Computed values

* Cu4Pt3Co (space group C2/m, no. 12): HSEsol net magnetic moment 0.30 μB/atom
* MgV2O4 (space group I41/amd), at 5 GPa: r2SCAN net magnetic moment 0.00 μB/atom
* MnMoGe (space group P-62m, no. 189): WC net magnetic moment 0.50 μB/atom
* Li2CrI4 (space group C2/m): r2SCAN net magnetic moment 0.00 μB/atom
* PdCo4Fe3 (space group Pm, no. 6), ε_biax = +1.5% in the (001) plane: LDA net magnetic moment 1.85 μB/atom
* Cr2Mg2O7 (space group C2/m, no. 12), 120° spin-spiral state: PBEsol net magnetic moment 0.00 μB/atom
* Co4Mn3 (space group I4/mmm, no. 139): MS1 net magnetic moment 2.16 μB/atom
* Co6PdPt3Ni4 (space group P1): r2SCAN net magnetic moment 1.15 μB/atom
* VTiZrHfS8 (space group P2/m, no. 10): LDA net magnetic moment 0.08 μB/atom
* C12H12Br2Cl2CuN2 (space group P-1): r²SCAN+D3(BJ) net magnetic moment 0.03 μB/atom
* FeIr3 (space group Pm-3m), +2.25% biaxial strain in the (111) plane: PBEsol+SOC net magnetic moment 0.00 μB/atom
* CrPd2 (space group Fmmm): PBEsol net magnetic moment 0.00 μB/atom